First-principles data

| crystal | space group | functional | result |
|---|---|---|---|
| HI₂La | R3m, no. 160 | r2SCAN+rVV10 | electron effective mass for density of states calculations 2.4 m_e; effective density of states for electrons at T = 300 K 9.6e+19 per cm³; energy separation to the next conduction band 0.33 eV; hole eff. mass 1.6 m_e; effective hole mass for density of states calculations 3.3 m_e; 300 K effective density of valence-band states N_V 1.5e+20 per cm³ |
| Al₃Ca₃Ga₂ | P6₃/mmc, no. 194 | r2SCAN meta-GGA | ε_2 at 0.5 eV excluding the intraband (Drude) term 44; ε_2 at 0.75 eV excluding the intraband (Drude) term 29; ε_2 at 1 eV excluding the intraband (Drude) term 35; ε_2 at 1.25 eV excluding the intraband (Drude) term 32; ε_2 at 1.5 eV excluding the intraband (Drude) term 27; ε_2 at 2 eV excluding the intraband (Drude) term 21 |
| Y8Pt3PTe4 | R-3m | r2SCAN+rVV10 | mean Bader effective charge Q_B of Y 1.77 e; mean Bader effective charge Q_B of Pt -2.20 e; mean Bader effective charge Q_B of P -1.98 e; mean Bader effective charge Q_B of Te -1.39 e |
| MnS₈TaTl₆ | P4̄3m, no. 215 | r2SCAN+rVV10 | electron effective mass for density of states calculations 1.0 m_e; effective density of states for electrons at T = 300 K 2.6e+19 per cm³; ΔE to next CB (same spin) 0.00 eV; energy separation to the opposite-spin conduction band minimum 0.74 eV; hole eff. mass 0.25 m_e; effective hole mass for density of states calculations 0.51 m_e |